Computed values

- adlayer of dmap on Cu(111), 1.41 nm² cell, dmap: 1-dimethylamino-2-propoxide: rev-vdW-DF2 (remark: the surface itself rearranges; a forced packing, past saturation) work function at a coverage of 5.7 per nm² 3.82 eV, mean Bader charge per adsorbate at 5.7 per nm² -0.55 e
- molybdenum (111) substrate carrying an adsorbed layer of atomic bromine, cell cross-section 1.2 nm^2: rev-vdW-DF2 (remark: lies above a mixture of thinner and denser layers in rev-vdW-DF2) work function at a coverage of 2.5 per nm² 4.37 eV, mean Bader charge per adsorbate at 2.5 per nm² -0.54 e